First-principles data

compound	space group	system	functional	remark	result
C (carbon)	Fd-3m	Be_C center, charge 0, spin 1, about Cs symmetry, nucleus: C with 3 C at 1.49 to 1.52 Å and 1 Be at 1.64 Å, 2.74 Å from the atom with the most spin	DD-PBE0 on HSE06 geometries	-	isotropic ¹³C hyperfine coupling a 16.2 MHz; axial ¹³C hyperfine coupling b (A∥ = a + 2b) 9.37 MHz; net spin on the atom (in its Voronoi cell) 0.149 electrons
amorphous ternary oxide containing indium and gallium in a mole ratio of 1 to 5	-	O atom (of a hydroxyl; neighbours Ga at 1.87 Å (which has 5 O), In at 2.19 Å (6 O); H at 1.040 Å; 1.04 Å from the defect) at interstitial H (charge +1; as a hydroxyl; nearest metals Ga at 2.3 Å, Ga at 2.5 Å, In at 2.5 Å, Ga at 2.6 Å and Ga at 3.0 Å), broadening of 1 eV, energy axis shifted so the ZnO peak matches experiment	r²SCAN with half a core hole	such values missed their lab check; a learned potential made the glass	onset of the O K-edge absorption (where the cross-section reaches 0.25 Mb) 533.27 eV; centroid of the O K-edge absorption (over 528 to 548 eV) 540.43 eV; peak energy of the O K-edge absorption (1st of 4 peaks) 535.1 eV; peak energy of the O K-edge absorption (2nd of 4 peaks) 538.6 eV; peak energy of the O K-edge absorption (3rd of 4 peaks) 541.8 eV; peak energy of the O K-edge absorption (4th of 4 peaks) 545.2 eV